Calculated properties

## tetragonal germanium(IV) oxide, Ar_i center
HSE06 results
remark: the guest may have taken a host atom's site
closest argon–germanium distance, charge state +2: 2.26 Å

## Ge4SeS3 (space group P-1, #2), Ar_i center, chemically ordered alloy
HSE06 results
remark: the guest may have taken a host atom's site; this charge state isn't settled
closest argon–germanium distance, charge state 0: 3.08 Å
closest argon–germanium distance, charge state -2: 3.00 Å